Calculated properties

rev-vdW-DF2 gives SiH2Cl2 adsorbed on Si-terminated MnP-type RhSi(011) (axes b < a < c) precovered with 10.1 F per nm² (1.58 nm² cell) (remark: this method missed its lab check on clean surfaces; the surface itself rearranges; the layer rearranges into a lower form than its reference; an adsorbed state may be short-lived; the layer has a lower arrangement that the search missed; may include a further rebuilding of the surface) a ΔE_ads relative to the clean surface (positive = weaker adsorption) of 0.04 eV.
LDA gives monolayer PtSSe on monolayer PtS2, S-Pt-Se from the bottom, in the stacking halfway between AbC AbC and AbC BcA (sites lettered from the bottom, anions in capitals, strained to a common lattice) (remark: not checked against measurements) an E − E(AbC AbC) of 123.84 meV per unit cell, a vertical distance between the nearest atomic planes of adjacent layers of 2.787 Å and an electrostatic potential difference (vacuum above minus vacuum below) of 652.4 mV.
r²SCAN gives Sn_Nb in NbB2 in P6/mmm, No. 191 (remark: not checked against measurements; the ideal crystal is unstable in this method) a defect formation energy of dissolved Sn, chemical potentials fixed by bulk Sn and bulk Nb of 6.97 eV.
HISS gives an N vacancy with 2 F atoms added near the interface between SiO2 and the polar faces of GaN (1.3 Å into the GaN from interface 1, the Ga face, (0001), of GaN against SiO2) (remark: one site in one model; the defect moves or rebonds away from this site; includes a wider rearrangement of the stack; a lower state of another sort isn't counted; its rebonding leaves an atom further out short of a bond; not checked against measurements) a defect passivation energy with a reservoir of F2 molecules and a mid-gap Fermi level in GaN (negative for an exothermic reaction) of -7.45 eV and a passivation reaction energy (negative if exothermic) from 2 HF, releasing H2 (Fermi level at mid-gap of GaN) of -1.37 eV.